First-principles data

Task: estimate the LAK on r2SCAN geometries result for an O atom (bonded to 4 In at 2.14 to 2.33 Å) in a-InGaO (In:Ga = 3:1) (pristine structure from quench run 8) (remark: such values missed their lab check; a learned potential made the glass).
Answer: ¹⁷O C_Q 1.12 MHz

Task: estimate the r2SCAN with semicore states result for an O atom (bonded to 3 Ga at 1.86 to 2.03 Å) in a-InGaO (In:Ga = 1:2) (pristine structure from quench run 5) (remark: such values missed their lab check; a learned potential made the glass).
Answer: ¹⁷O C_Q 5.76 MHz

Task: estimate the HSE06 on r2SCAN geometries result for an O atom (bonded to 2 Ga and 1 Zn; 3.90 Å from the defect) at interstitial H (charge -1; as H on metal; nearest metals Zn at 1.7 Å, Zn at 1.7 Å, Zn at 2.8 Å, Zn at 3.1 Å and Ga at 3.2 Å) in a-GaZnO (Ga:Zn = 1:1) (remark: such values missed their lab check; a learned potential made the glass; usually not the lowest form at this charge).
Answer: ¹⁷O C_Q 4.14 MHz

Task: estimate the LAK on r2SCAN geometries result for an O atom (bonded to 3 In and 1 Ga at 2.10 to 2.36 Å) in a-InGaO (In:Ga = 2:1) (pristine structure from quench run 4) (remark: such values missed their lab check; a learned potential made the glass).
Answer: ¹⁷O C_Q 2.75 MHz

Q: What does r²SCAN give for an O atom (bonded to 3 In and 1 Zn; 2.70 Å from the defect) at an O vacancy with one H 2.3 Å away (charge -1; as H on metal; the missing O was bonded to 3 In and 1 Ga; the metals nearest to the vacant site are Ga at 1.8 Å, In at 2.1 Å, In at 2.3 Å, In at 2.7 Å and Zn at 3.0 Å) in amorphous InGaZnO_x (In/Ga/Zn molar ratio 3/1/2) (remark: such values missed their lab check; a learned potential made the glass; the structure isn't a minimum in HSE06; it may ionize in a larger cell; metals trap two of the electrons, and in HSE06 such forms are almost never as stable as charge +1)?
A: The ¹⁷O C_Q is 1.83 MHz and the electric field gradient asymmetry parameter is 0.53.

Q: What does r²SCAN give for an O atom (bonded to 2 In and 2 Ga; 2.89 Å from the defect) at interstitial H (charge +1; as a hydroxyl; nearest metals Ga at 2.4 Å, Ga at 2.5 Å, Ga at 2.9 Å, Ga at 2.9 Å and In at 3.4 Å) in amorphous InGaZnO_x (In/Ga/Zn molar ratio 2/3/1) (remark: such values missed their lab check; a learned potential made the glass; the sign means little, as η is near 1)?
A: The ¹⁷O C_Q is 3.11 MHz and the electric field gradient asymmetry parameter is 0.91.

Q: What does r2SCAN with semicore states give for an O atom (bonded to 3 Ga at 1.84 to 2.01 Å) (the lower in coupling of 2 such) in a-GaZnO (Ga:Zn = 5:1) (pristine structure from quench run 8) (remark: such values missed their lab check; a learned potential made the glass)?
A: The ¹⁷O C_Q is 3.68 MHz.

Task: estimate the HSE06 on r2SCAN geometries result for an O atom (bonded to 1 Ga and 2 Zn; 3.71 Å from the defect) at interstitial H (charge -1; as a hydroxyl; nearest metals Ga at 2.5 Å, Zn at 2.6 Å, Ga at 2.7 Å, Zn at 2.7 Å and Zn at 2.7 Å) in amorphous Ga-Zn oxide (Ga:Zn = 1:2) (remark: such values missed their lab check; a learned potential made the glass; metals trap two of the electrons, and in HSE06 such forms are almost never as stable as charge +1).
Answer: ¹⁷O C_Q -5.71 MHz